First-principles data

With r2SCAN on HSE06 geometries, we obtain for Ag on Hf's site in monoclinic HfO2 (P21/c) (charge 0, spin 1/2, about C1 symmetry, nucleus: O with 1 Ag at 1.97 Å and 2 Hf at 2.09 to 2.12 Å, 2.76 Å from the atom with the most spin) a quadrupole coupling eQVzz/h of ¹⁷O of -6.83 MHz and a net spin on the atom (in its Voronoi cell) of 0.025 electrons.